Simulation summary

LiSnSb (F-43m), wavelength: 250, thickness: 10 by DFT (r2SCAN) -> CIELAB a* 0.00, b* (yellowness/blueness) 1, CIELAB chroma C*_ab 1, fraction of incident solar radiation absorbed by a flat surface 13 %, luminous transmittance T_lum at a film thickness of 10 nm 20 %, width of the hyperbolic energy window 0.00 eV
CuSe (P4/nmm), wavelength: 633, thickness: 10 by DFT (r2SCAN) -> CIELAB a* 53, b* (yellowness/blueness) 10, CIELAB chroma C*_ab 54, fraction of incident solar radiation absorbed by a flat surface 39 %, luminous transmittance in daylight (10 nm film) 85 %, width of the hyperbolic energy window 0.00 eV
HgNbS₂ (P6̄m2, hexagonal), wavelength: 633, thickness: 10 by DFT (r2SCAN) -> CIELAB a* 1, b* (yellowness/blueness) -10, CIELAB chroma C*_ab 10, fraction of incident solar radiation absorbed by a flat surface 61 %, luminous transmittance in daylight (10 nm film) 56 %, width of the hyperbolic energy window 0.00 eV